We ran r2SCAN on HSE06 geometries on the magnesium-magnesium pair (Mg_Si–Mg_Si) in 4H-CSi (P6₃mc, hexagonal) (4H, charge -1, S = 3/2, hexagonal and quasi-cubic Si sites, approx. C1 symmetry) and found that its total spin population on the C atoms is 2.76 electrons, its total spin population on the Mg atoms is 0.16 electrons and its total spin population on the Si atoms is 0.08 electrons.